First-principles data

[HISS] Fr2TlAlF6 (Fm-3m): average electron effective mass = 1.05 m_e
[LDA (VWN)] Mg2NH (Fd-3m, #227): average electron effective mass = 0.39 m_e
[r²SCAN+rVV10] MoSeTe (Imm2, #44): average electron effective mass = 0.60 m_e
[WC] Cd3PbSe2TeS (Fmm2, #42): average electron effective mass = 0.23 m_e
[r²SCAN+D3(BJ)] In2S5 (C2/m): average electron effective mass = 0.33 m_e
[DFT-r2SCAN] Na2LaSbTeS3 (Pm) (remark: doubtful): average electron effective mass = 0.32 m_e
[HSE06+D3(BJ)] RhTeBr (P3m1, #156): average electron effective mass = 0.82 m_e
[r²SCAN+D4] Ca5Ba4Se3Te6 (C2, #5) (remark: doubtful): average electron effective mass = 0.40 m_e
[DFT-r2SCAN] Mo5S3Se7 (Cm, #8) (remark: doubtful): average electron effective mass = 0.64 m_e
[DFT-PBEsol] SiO2 (P2_12_12_1, #19): average electron effective mass = 0.54 m_e [experiment: SiO2 (amorphous): electron mass 0.5 m_e (film, tunnelling effective mass, thermally grown thin oxide, Fowler-Nordheim tunnelling)]
[HISS] InSbS3 (C2/m), sheet, 2 layers (remark: doubtful: the result may have an error that comes from the set-up or the analysis): average electron effective mass = 0.32 m_e
[mBEEF] ZnMgSi2Sb2As2 (C2, #5): average electron effective mass = 0.18 m_e